DFT results

InGaZnO4 (space group R3m) doped with 1.4×10²¹ cm⁻³ S on 2.78% of the O sites, crystal with Ga and Zn in separate layers, periodic array of neutral dopants, site beside 1 Ga and 3 Zn, at the undoped r2SCAN lattice, site symmetry m; r²SCAN (remark: not checked against measurements; the cell's shape limits the site symmetry; another form is close in energy, and other methods may prefer it); average distance from S to its nearest neighbors: 2.242 Å; shortest bond length around S: 2.229 Å; maximum nearest-neighbour distance of S: 2.280 Å; shift of S away from its nominal lattice site: 0.20 Å; average distance from the original host atom to its nearest neighbors before substitution: 1.988 Å
2H-MoSe2 (P63/mmc) with S on 1% of the Se sites (3.2×10²⁰ cm⁻³), bulk layered crystal, periodic array of neutral dopants, at the undoped r2SCAN+rVV10 lattice, site symmetry 3m; r²SCAN+rVV10 (remark: not checked against measurements); average distance from S to its nearest neighbors: 2.408 Å; shift of S away from its nominal lattice site: 0.17 Å; average distance from the original host atom to its nearest neighbors before substitution: 2.530 Å